Simulation summary

Compound & Space group & System & Functional & Remark & Result \\
\hline
ordered Mg$_{0.75}$Hg$_{0.25}$S & P$\bar{4}$3m & +3% biaxial strain in the (110) plane & MACE-MPA-0 (machine-learned potential) & - & strain energy per atom 12.21 meV/atom; average in-plane normal stress (+ tensile, − compressive) 2.691 GPa \\
Ba$_{2}$LuPO$_{6}$ & Fm$\bar{3}$m & +1.6% biaxial strain in the (001) plane, other dimensions held & r2SCAN meta-GGA & - & strain energy per atom 7.715 meV/atom; average in-plane normal stress (+ tensile, − compressive) 5.858 GPa \\
YNbO$_{4}$ & P2/c & +2.4% uniaxial strain along [100] & r2SCAN meta-GGA & - & strain energy per atom 5.341 meV/atom; σ (uniaxial, tension positive) 5.890 GPa \\
GaAl$_{3}$P$_{2}$Sb$_{2}$ & R3m & +1.2% shear strain between [11-20] and [1-100] & GAM & - & strain energy per atom 0.342 meV/atom; τ$_{shear}$ 0.404 GPa \\
CuCrO2 & Cmcm & +3% uniaxial strain along [100] & PET-OMat-S (machine-learned potential) & doubtful & strain energy per atom 5.770 meV/atom; σ (uniaxial, tension positive) 5.526 GPa \\
Ga$_{3}$BP$_{4}$ & R3m & -2% uniaxial strain along [0001] & BEEF-vdW & - & strain energy per atom 4.547 meV/atom; σ (uniaxial, tension positive) -3.883 GPa \\
ScIn$_{2}$N$_{3}$ & P$\bar{3}$m1 & -1.5% biaxial strain in the (0001) plane, other dimensions held & SOGGA & - & strain energy per atom 8.890 meV/atom; average in-plane normal stress (+ tensile, − compressive) -7.835 GPa \\
PbNb$_{2}$O$_{6}$ & C2/m & +1.5% biaxial strain in the (001) plane & DFT (PBEsol) & - & strain energy per atom 3.924 meV/atom; average in-plane normal stress (+ tensile, − compressive) 2.832 GPa \\
ZnMoN2 & P63/mmc & +1% biaxial strain in the (0001) plane, other dimensions held & r2SCAN meta-GGA & - & strain energy per atom 4.358 meV/atom; average in-plane normal stress (+ tensile, − compressive) 7.083 GPa \\
monoclinic Y2O3 & C2/m & +1.12% shear strain between [100] and [010] & r2SCAN meta-GGA & - & strain energy per atom 0.536 meV/atom; τ$_{shear}$ 1.115 GPa \\
CdN$_{6}$ & C2 & -2.4% uniaxial strain along [100] & r2SCAN meta-GGA & - & strain energy per atom 0.801 meV/atom; σ (uniaxial, tension positive) -0.718 GPa \\
NaLiBe2Sb2 & P-3m1 & +3.6% uniaxial strain along [11-20], other dimensions held & AM05 & - & strain energy per atom 8.175 meV/atom; σ (uniaxial, tension positive) 3.692 GPa \\